Simulation summary

COH adsorbate on Mo(110); rev-vdW-DF2; shortest C-Mo distance (adsorbate C, surface Mo) 2.09 Å; carbon–oxygen bond length in the adsorbate 1.37 Å; oxygen–hydrogen bond length in the adsorbate 0.98 Å